Calculated properties

When AlB4N5 (I-4) (+3% biaxial strain in the (001) plane) is calculated with rSCAN, the volume is 6.9 Å³ per atom.